DFT results

the reaction Mo((CH3)3CN)2Cl2* + Al* → Mo((CH3)3CN)2Cl* + AlCl* on Mo(110) was studied in harmonic transition-state theory on RPBE//rev-vdW-DF2 (remark: the barrier may be far too high, as the path may not begin at the reactant's lowest pose; an earlier saddle may be higher), where its log₁₀(k_1/s⁻¹), forward step, per site with θ = 1 for each adsorbed reactant, T = 200 °C equals 2.3, its log₁₀(k_1/s⁻¹), forward step, per site with θ = 1 for each adsorbed reactant, T = 300 °C equals 4.1, its log₁₀(k_1/s⁻¹), forward step, per site with θ = 1 for each adsorbed reactant, T = 400 °C equals 5.4 and its log₁₀(k_−1/s⁻¹), reverse step, per site with θ = 1 for each reacting adsorbate, T = 300 °C equals 1.4. the decomposition of surface-bound SiH2OH to surface-bound SiHOH and hydrogen adatom on Ru(0001) was studied in harmonic transition-state theory on RPBE//rev-vdW-DF2 (remark: a bond is so stretched that an adsorbate may be little more than its pieces), where its log10(k_f/s⁻¹) at 200 °C equals 13.0, its log10(k_f/s⁻¹) at 300 °C equals 13.0, its log10(k_f/s⁻¹) at 400 °C equals 13.0 and its log₁₀(k_−1/s⁻¹), reverse step, per site with θ = 1 for each reacting adsorbate, T = 300 °C equals 10.3.